triclinic PdSe$_6$Br$_2$ in P$\bar{1}$ by r2SCAN+rVV10 => mean Bader atomic volume of palladium 19.1 Å³, mean Bader atomic volume of selenium 26.2 Å³, mean Bader atomic volume of bromine 31.8 Å³
tetragonal Sc$_4$TiRh$_5$ in P4/mmm by r2SCAN => bulk modulus B$_0$ 155 GPa
orthorhombic YMn2Si3 in Cmcm by r2SCAN => slope of ln(magnetic moment) vs. ln(volume) 2.18, bulk modulus −V(∂P/∂V) 116 GPa
rhombohedral CaMnF$_6$ in R$\bar{3}$ by r2SCAN+U => m$_n$* parallel to the (001) plane 8.7 m₀, electron mass parallel to the c-axis 8.0 m₀
cubic Al$_6$Am$_4$PoO$_{12}$ in I$\bar{4}$3m by r2SCAN => n(Po 6p) per atom summed over filled states 4.5, occupied Po 6p band centre relative to E$_F$ -3.18 eV, n(O 2p) per atom summed over filled states 5.1, occupied O 2p band centre relative to E$_F$ -6.35 eV
YCo2Ga in Pmma by r2SCAN => magnetic moment 0.0 μB per atom
monoclinic Ba$_2$AcPaAs$_4$ in P2/m by r2SCAN+rVV10 => formation energy per atom -1.5 eV atom⁻¹
tetragonal CrPt$_2$ in I4/mmm by r2SCAN => atomic volume 15 Å³ per atom
rhombohedral Sc$_2$SnS in R3m by r2SCAN => D(E$_F$) 0.56 per eV per atom
tetragonal SrPt$_2$ZnIn in I$\bar{4}$m2 by r2SCAN => hyperbolic bandwidth 0.00 eV, average interband dielectric loss factor ε″ over the 800–2500 nm band 25
EuCuSF in P4/nmm by r2SCAN => elastic constant C$_{11}$ 139 GPa, elastic constant C$_{12}$ 40.6 GPa, elastic constant C$_{13}$ 56.6 GPa, elastic constant C$_{33}$ 108 GPa, elastic constant C$_{44}$ 43.7 GPa, elastic constant C$_{66}$ 27.8 GPa
Ca4Ni2RhC5 in C2/m by r2SCAN => shear modulus μ 30.6 GPa, Young's modulus 82.3 GPa, Poisson coefficient 0.34, crystal density 3.81 g/cm^3, bulk modulus −V(∂P/∂V) 85.3 GPa, universal elastic anisotropy (A$_U$) 5.2
tetragonal SrHg$_2$F$_8$ in I422 by r2SCAN => atomic volume 17 Å³ per atom
RbNaLa2Br8 in P2/m by r2SCAN+rVV10 => conduction-band density-of-states effective mass 23 m₀, effective DOS N$_c$ (T = 300 K) 2.7e+21 cm⁻³, energy distance from the lowest conduction band to the next 0.06 eV, effective mass of holes 13 m₀, density of states effective mass of holes 14 m₀, effective valence band density of states (300 K) 1.3e+21 cm⁻³
monoclinic NaFeSe$_2$ in C2/c by r2SCAN => energy separation to the next valence band of the same spin 0.03 eV
monoclinic Zn$_3$V$_2$TeO$_{10}$ in P2$_1$/c by r2SCAN => m$_e$* 5.80 m₀
trigonal AmTiSbO$_6$ in P312 by r2SCAN => energy above the convex hull 21 meV/atom, cohesive energy per atom 5.61 eV atom⁻¹, crystal density 7.14 g/cm^3, E$_{form}$ (SOC) -2.664 eV atom⁻¹
rhombohedral Na$_3$Tm$_3$TeSe$_8$ in R$\bar{3}$m by r2SCAN+rVV10 => m$_n$* parallel to the (001) plane 0.29 m₀, electron mass parallel to the c-axis 0.62 m₀
hexagonal BaPtSb in P6$_3$/mmc by r2SCAN+rVV10 => formation energy per atom -1.1 eV atom⁻¹
orthorhombic La$_3$Au$_9$Sn$_2$ in Immm by r2SCAN => 450 nm reflectance 49 %, 550 nm reflectance 61 %, 633 nm reflectance 65 %, 650 nm reflectance 66 %
RuIrZn in I4mm by r2SCAN => calculated E$_g$^SOC 0.00 eV
tetragonal Mn$_2$Fe$_4$Ga$_2$C in P4/mmm by r2SCAN => CIELAB lightness L* 78, a* 0.00, color parameter b* 7, chroma C* 7
monoclinic Na$_2$Li$_2$ZrO$_4$ in C2/m by r2SCAN shifted to the HSE06 gap => direct-transition absorption onset at α = 1 × 10⁴ cm⁻¹ 5.17 eV, calculated absorption onset energy minus bandgap 0.12 eV, direct-transition absorption onset at α = 10 × 10⁴ cm⁻¹ 5.65 eV, α$_{dir}$(589 nm) 0.00 per μm, limiting efficiency of a 0.5-micrometre-thick solar cell based on the direct absorption spectrum 0.0 %
orthorhombic SrMgAg in Pnma by r2SCAN => elastic constant C$_{44}$ 21.0 GPa, elastic constant C$_{55}$ 14.0 GPa, elastic constant C$_{66}$ 20.4 GPa